Simulation summary

DFT-PBEsol run on CsHF in #12 (remark: without LO-TO splitting) finished: ω_max(Γ) = 4004 cm^-1
DFT-PBEsol run on MgZn4Se5 in #119 (remark: without LO-TO splitting) finished: ω_max(Γ) = 333 cm^-1